Calculated properties

S on the Al site at the coincidence interface between IrAl(110) and O-terminated α-quartz SiO2(0001), 1 solute per 1.27 nm², 10:6 surface unit cell match, twist angle 0°, SiO2 strain 1.4% and -0.6% / r2SCAN (remark: not checked against measurements; an idealized interface, with no sites tried inside the SiO2; the partner has distorted; the host has moments that may be an artifact; the solute relaxes over 1 Å off that site) / min E_seg vs. substitutional solute in bulk IrAl (E_seg < 0: segregation favored) -3.15 eV
Mo_Ir at the Σ5 (310)[001] STGB of CsCl-type IrAl, areal solute density 1/0.85 nm⁻² / PBEsol (remark: not checked against measurements) / min E_seg vs. substitutional solute in bulk IrAl (E_seg < 0: segregation favored) 0.01 eV